Simulation summary

## monoclinic zirconium(IV) oxide, defect pair of a Mg dopant on a Zr site and a H interstitial defect (Mg_{Zr}–H_{i}), charge 0, spin 1/2, about C1 symmetry, nucleus: H with 1 O at 0.99 Å, 1 Mg at 2.12 Å and 1 Zr at 2.50 Å, part of the defect, 2.94 Å from the atom with the most spin
PBEsol on HSE06 geometries results
remark: this charge is never the stable one
isotropic ¹H hyperfine coupling a: -0.73 MHz
axial ¹H hyperfine coupling b (A∥ = a + 2b): 1.89 MHz
net spin on the atom (in its Voronoi cell): 0.000 electrons

## θ-aluminum(III) oxide (C2/m, No. 12), defect pair of a N dopant on an O site and a H interstitial defect (N_{O}–H_{i}), charge -1, spin 1/2, on the O site with 3 Al at a mean 1.83 Å, about Cs symmetry, nucleus: H with 1 N at 1.09 Å, part of the defect and with the most spin
r2SCAN on HSE06 geometries results
remark: this charge is never the stable one
isotropic ¹H hyperfine coupling a: 9.98 MHz
axial ¹H hyperfine coupling b (A∥ = a + 2b): 34.0 MHz
net spin on the atom (in its Voronoi cell): 0.259 electrons

## BN (F-43m), Mg on B's site next to interstitial H, charge -1, spin 1/2, about C3v symmetry, nucleus: H with 3 B at 1.61 Å, 1 Mg at 1.67 Å and 3 N at 1.83 Å, part of the defect and with the most spin
DD-PBE0 on HSE06 geometries results
remark: this charge is never the stable one
isotropic ¹H hyperfine coupling a: 1325 MHz
axial ¹H hyperfine coupling b (A∥ = a + 2b): 1.62 MHz
net spin on the atom (in its Voronoi cell): 0.506 electrons

## m-hafnium(IV) oxide, defect pair of a W dopant on a Hf site and a H interstitial defect (W_{Hf}–H_{i}), charge +1, spin 1, about C1 symmetry, nucleus: H with 1 O at 0.98 Å and 1 Hf at 2.35 Å, part of the defect, 2.57 Å from the atom with the most spin
PBEsol on HSE06 geometries results
isotropic ¹H hyperfine coupling a: 9.30 MHz
axial ¹H hyperfine coupling b (A∥ = a + 2b): 3.74 MHz
net spin on the atom (in its Voronoi cell): 0.020 electrons

## bixbyite yttrium sesquioxide, defect pair of a vacant Y site and a H interstitial defect (Va_{Y}–H_{i}), charge -1, spin 1/2, on the Y site with 6 O at a mean 2.28 Å, about C1 symmetry, nucleus: H with 1 O at 0.97 Å, part of the defect, 3.84 Å from the atom with the most spin
r2SCAN on HSE06 geometries results
remark: this charge is never the stable one
isotropic ¹H hyperfine coupling a: 0.00 MHz
axial ¹H hyperfine coupling b (A∥ = a + 2b): 1.21 MHz
net spin on the atom (in its Voronoi cell): -0.001 electrons

## hexagonal lanthanum sesquioxide (P-3m1, No. 164), defect pair of a Zr dopant on a La site and a H interstitial defect (Zr_{La}–H_{i}), charge +1, spin 1/2, about C1 symmetry, nucleus: H with 1 O at 1.02 Å, 1 Zr at 2.42 Å and 3 La at 2.69 to 2.91 Å, part of the defect and with the most spin
DD-PBE0 on HSE06 geometries results
remark: this charge is never the stable one
isotropic ¹H hyperfine coupling a: 9.30 MHz
axial ¹H hyperfine coupling b (A∥ = a + 2b): 28.0 MHz
net spin on the atom (in its Voronoi cell): 0.340 electrons

## 2H-aluminium nitride, defect pair of a Ge dopant on an Al site and a H interstitial defect (Ge_{Al}–H_{i}), charge -1, spin 1/2, about Cs symmetry, nucleus: H with 1 Ge at 1.66 Å and 2 Al at 1.85 Å, part of the defect, 1.66 Å from the atom with the most spin
HSE06 results
remark: this charge is never the stable one
isotropic ¹H hyperfine coupling a: 1.91 MHz
axial ¹H hyperfine coupling b (A∥ = a + 2b): 2.55 MHz
net spin on the atom (in its Voronoi cell): 0.006 electrons
net s spin on the atom (in its PAW sphere): 0.001 electrons

## ordered Hf0.5Zr0.5O2 (Pc, No. 7), defect pair of a Ti dopant on a Hf site and a H interstitial defect (Ti_{Hf}–H_{i}), polar orthorhombic phase, Hf and Zr in alternate (001) planes, charge -2, spin 1/2, about C1 symmetry, nucleus: H with 1 Zr at 1.96 Å, 1 Hf at 1.98 Å and 2 O at 2.13 to 2.15 Å, part of the defect, 2.59 Å from the atom with the most spin
r2SCAN on HSE06 geometries results
isotropic ¹H hyperfine coupling a: -2.23 MHz
axial ¹H hyperfine coupling b (A∥ = a + 2b): 4.84 MHz
net spin on the atom (in its Voronoi cell): 0.007 electrons